DFT results

Ir2ReMo2B3 (P3m1, no. 156) was studied in DFT-r2SCAN, where its density equals 13.83 g/cm³, its energy above competing phases equals 354 meV/atom, its cohesive energy equals 6.54 eV/atom and its states at Fermi level equals 0.67 per eV per atom.
VK3O4 (P213, no. 198) was studied in r²SCAN+U, where its density equals 2.73 g/cm³ and its energy above competing phases equals 17 meV/atom.